First-principles data

ordered In0.5Al0.5N [P-4m2] by PBEsol => me* 0.15 m_e
YTaO4 [P21] by r2SCAN => theoretical band gap 3.58 eV [lab value: YTaO4 (phase not stated): optical gap = 5.1 eV (undoped, absorption and luminescence spectra)]